Computed values

Formula	Symmetry	Case	Method	N(E) within ~0.4 eV of E_F [states/eV per atom]
monoclinic Nb3ZrO8	Cm	constrained to the ZrTi3O8 lattice	DFT-PBEsol	0.231
orthorhombic Ta2CN	Pmmm	ordered Pmmm structure	revTPSS	0.360